{"formula": "α-quartz SiO2", "sg": "P3221", "case": "C on O's site, net spin 1 μB at charge -1 and 0 μB at charge -2", "xc": "hybrid DFT (HSE06)", "remark": "one vibration describes it poorly; such values missed their lab check", "Huang Rhys factor (charge -1, from the geometry of charge -2)": 21, "effective phonon energy (charge -1, along the -1/-2 configuration coordinate) [meV]": 77, "Huang Rhys factor (charge -2, from the geometry of charge -1)": 35, "effective phonon energy (charge -2, along the -1/-2 configuration coordinate) [meV]": 63, "emission width at 0 K (hole capture at charge -2) [eV]": 0.54}